Simulation summary

Y at the bcc Mo Σ9 (114)[1-10] symmetric tilt GB, one solute atom per 0.84 nm² by DFT (r2SCAN) (remark: only its sign was checked against measurements) -> Rice-Wang ΔW_sep per solute, no solute migration to a better surface site after cleavage (< 0 embrittling) -0.71 eV, Δ(2γ_int), solute left at its as-cleaved site -0.14 J m-2